Within PBE0-D3(BJ)//ωB97X-D3(BJ), the electron-induced dipolar dissociation of gaseous Ir(OH)₃ into Ir(OH)₂⁺ and OH⁻ (remark: not checked against measurements; includes a large, rough spin-orbit shift) is found to have a thermochemical onset at 0 K of 10.28 eV.
Within PBE0-D3(BJ)//ωB97X-D3(BJ), the gas-phase dissociative electron attachment e⁻ + BMe(NH2)2 → BMe(NH2)⁻ + NH2 (remark: not checked against measurements) is found to have a thermochemical onset at 0 K of 5.44 eV.
Within PBE0-D3(BJ)//ωB97X-D3(BJ), the gas-phase dissociative electron attachment e⁻ + WOCl4(PMe3) → WCl4(PMe3) + O⁻ (remark: not checked against measurements) is found to have a thermochemical onset at 0 K of 3.98 eV.
the gas-phase ion-pair formation e⁻ + LaCl3(NCMe) → LaCl3⁻ + MeCN⁺ + e⁻ (NCMe: acetonitrile) was studied in PBE0-D3(BJ)//ωB97X-D3(BJ) (remark: not checked against measurements), where its thermochemical onset at 0 K equals 11.46 eV.
Within B2GP-PLYP-D3(BJ)//ωB97X-D3(BJ), the gas-phase dissociative electron attachment e⁻ + AlH(OMe) → AlH⁻ + OCH3 (remark: not checked against measurements) is found to have a thermochemical onset at 0 K of 3.38 eV.
Within PBE0-D3(BJ)//ωB97X-D3(BJ), the gas-phase reaction e + ScCl₂(NCO) → ScCl(NCO) + Cl⁺ + 2e (remark: not checked against measurements) is found to have a thermochemical onset at 0 K of 18.20 eV.
Within r2SCAN-D4//ωB97X-D3(BJ), the H⁻ + SiH(CF₃)⁺ ion-pair channel of gas-phase SiH₂(CF₃) under electron impact (remark: not checked against measurements) is found to have a thermochemical onset at 0 K of 11.67 eV.
the gas-phase ion-pair formation e⁻ + ScCl2(NEtMe) → ScCl2⁻ + NEtMe⁺ (rearranged) + e⁻ was studied in B2GP-PLYP-D3(BJ)//ωB97X-D3(BJ) (remark: not checked against measurements), where its thermochemical onset at 0 K equals 7.63 eV.
Within PBE0-D3(BJ)//ωB97X-D3(BJ), the process e⁻ + Y(SH)₃ → Y(SH)₂⁻ + SH (DEA, gas phase) (remark: not checked against measurements) is found to have a thermochemical onset at 0 K of 2.68 eV.
the process e⁻ + NbF₅(NH₃) → NbF₅⁻ + NH₃ (DEA, gas phase) was studied in B2GP-PLYP-D3(BJ)//ωB97X-D3(BJ) (remark: not checked against measurements), where its thermochemical onset at 0 K equals -0.64 eV.
Within PBE0-D3(BJ)//ωB97X-D3(BJ), dissociative electron capture by gaseous GeOCl₂ to give GeOCl⁻ and atomic chlorine (remark: not checked against measurements) is found to have a thermochemical onset at 0 K of -0.08 eV.
the gas-phase dissociative ionization e⁻ + AlCl2(OSiH3) → AlCl2⁺ + SiH3O + 2 e⁻ was studied in r2SCAN-D4//ωB97X-D3(BJ) (remark: not checked against measurements), where its thermochemical onset at 0 K equals 13.37 eV.
Within ωB97M-V//ωB97X-D3(BJ), the gas-phase ion-pair formation e⁻ + Al(SiH3) → Al⁺ + SiH3⁻ + e⁻ (remark: not checked against measurements) is found to have a thermochemical onset at 0 K of 6.68 eV.
the gas-phase ion-pair formation e⁻ + GeHEt → GeEt⁺ + H⁻ + e⁻ was studied in CCSD(T)//ωB97X-D3(BJ) (remark: not checked against measurements), where its thermochemical onset at 0 K equals 9.08 eV.
the gas-phase electron-impact dissociative ionization (CuCl)2 + e⁻ → CuCl⁺ + CuCl + 2e⁻ was studied in PBE0-D3(BJ)//ωB97X-D3(BJ) (remark: not checked against measurements), where its thermochemical onset at 0 K equals 12.14 eV.
Within PBE0-D3(BJ)//ωB97X-D3(BJ), the gas-phase dissociative electron attachment e⁻ + W(tBu)Cl5 → W(tBu)Cl4 + Cl⁻ (remark: not checked against measurements) is found to have a thermochemical onset at 0 K of -1.61 eV.